First-principles data

Calculations on the (010) surface of In2GaAl2As5 (space group Cm) (6.2 Å film) with GGA-PBEsol yield a surface energy σ of 0.70 J m⁻². With GGA-PBE, we obtain for a ScInN₂(110) slab (space group P4/mmm) (6.8 Å thick layer) (remark: doubtful: it includes the strain energy of another functional's geometry) a surface energy σ of 0.89 J m⁻². With GGA-PBEsol, we obtain for the (100) surface of TaZrCu (space group I4mm) (5.8 Å film) a surface energy σ of 2.28 J m⁻². With MACE-MPA-0+D3(BJ) (machine-learned potential), we obtain for a Hg₅S₄Se(100) slab (space group I4̄m2) (6.3 Å thick layer) a surface energy σ of 0.37 J m⁻². With EAM (force field), we obtain for an AgAl(101̄0) slab (space group R3̄m) (4.2 Å thick layer) a surface energy σ of 1.14 J m⁻². Calculations on a β-trisilicon tetranitride(0001) slab (5.8 Å thick layer) with PET-OMAD-S (machine-learned potential) yield a surface energy σ of 2.75 J m⁻². In experiments on Si3N4 (phase not stated), the mean surface energy is 1.8 J/m² (clean powder surface). Calculations on a Ge₅Si₂C(112̄0) slab (space group P3m1) (9.4 Å thick layer) with r2SCAN meta-GGA (remark: doubtful: it includes the strain energy of another functional's geometry) yield a surface energy σ of 0.50 J m⁻². Calculations on a FeBC(101̄0) slab (space group P6₃mc) (9.4 Å thick layer) with GGA-PBE yield a surface energy σ of 1.91 J m⁻². With GGA-PBEsol, we obtain for the (110) surface of Li (metallic lithium) (space group Im3̄m) (7.3 Å thick layer) a surface energy σ of 0.51 J m⁻². With SevenNet-0 (machine-learned potential), we obtain for the (100) surface of Si3C2Ge (space group C2) (9.9 Å film) a surface energy σ of 1.01 J m⁻². With revPBE, we obtain for the (101) surface of Pt₂Si (diplatinum silicide) (space group I4/mmm) (9.9 Å thick layer) a surface energy σ of 1.25 J m⁻². Calculations on a MgZnO₂(010) slab (space group C2/m) (7.5 Å thick layer) with PET-OMAD-S (machine-learned potential) yield a surface energy σ of 1.92 J m⁻².